Computed values

Crystal & Symmetry & Functional & Lowest zone-centre optic mode frequency (negative when imaginary) [cm⁻¹] \\
\hline
In4PBiSb2 & R3m & PET-MAD-S 1.6 (machine-learned potential) & 28.25 \\